First-principles data

two-atom system of uncharged He and N in free space, lowest state found, classical two-body scattering using the repulsive portion of V(R), COM collision energy by scalar-relativistic MP2 (remark: not checked against measurements) → momentum-transfer cross section (at 100 eV) 0.572 Å², momentum-transfer cross section (at 300 eV) 0.255 Å², momentum-transfer cross section (at 1000 eV) 0.0759 Å², momentum-transfer cross section (at 3000 eV) 0.0184 Å²
two-atom system of uncharged Ti and La in free space, lowest state found, classical two-body scattering using the repulsive portion of V(R), COM collision energy by scalar-relativistic PBE0 (remark: not checked against measurements) → momentum-transfer cross section (at 100 eV) 4.48 Å², momentum-transfer cross section (at 300 eV) 2.79 Å², momentum-transfer cross section (at 1000 eV) 1.46 Å², momentum-transfer cross section (at 3000 eV) 0.763 Å²
an isolated pair of neutral Mg and Pt atoms, lowest electronic state found, classical scattering by the repulsive part of the potential, by centre-of-mass energy by scalar-relativistic MP2 (remark: not checked against measurements; less sure, as one determinant describes the pair poorly) → momentum-transfer cross section (at 100 eV) 3.85 Å², momentum-transfer cross section (at 300 eV) 2.35 Å²
an isolated pair of neutral Y and Tc atoms, lowest electronic state found, classical scattering by the repulsive part of the potential, by centre-of-mass energy by scalar-relativistic ωB97M-V (remark: not checked against measurements) → momentum-transfer cross section (at 100 eV) 4.49 Å², momentum-transfer cross section (at 300 eV) 3.00 Å², momentum-transfer cross section (at 1000 eV) 1.71 Å², momentum-transfer cross section (at 3000 eV) 0.890 Å²
two-atom system of uncharged He and Na in free space, lowest state found, classical two-body scattering using the repulsive portion of V(R), COM collision energy by scalar-relativistic MP2 (remark: not checked against measurements) → momentum-transfer cross section (at 100 eV) 0.978 Å², momentum-transfer cross section (at 300 eV) 0.356 Å², momentum-transfer cross section (at 1000 eV) 0.111 Å², momentum-transfer cross section (at 3000 eV) 0.0312 Å²
two-atom system of uncharged C and Co in free space, lowest state found, classical two-body scattering using the repulsive portion of V(R), COM collision energy by scalar-relativistic MP2 (remark: not checked against measurements; far from CCSD(T), as second order isn't enough) → momentum-transfer cross section (at 100 eV) 1.73 Å², momentum-transfer cross section (at 300 eV) 1.05 Å², momentum-transfer cross section (at 1000 eV) 0.498 Å², momentum-transfer cross section (at 3000 eV) 0.204 Å²
two-atom system of uncharged Kr and Ag in free space, lowest state found, classical two-body scattering using the repulsive portion of V(R), COM collision energy by scalar-relativistic MP2 (remark: not checked against measurements) → momentum-transfer cross section (at 100 eV) 4.73 Å², momentum-transfer cross section (at 300 eV) 3.04 Å²
Rb + Rb system (two neutral atoms in free space), lowest state found, classical two-body scattering using the repulsive portion of V(R), COM collision energy by scalar-relativistic LDA (remark: not checked against measurements) → momentum-transfer cross section (at 100 eV) 5.29 Å², momentum-transfer cross section (at 300 eV) 3.06 Å², momentum-transfer cross section (at 1000 eV) 1.55 Å², momentum-transfer cross section (at 3000 eV) 0.811 Å²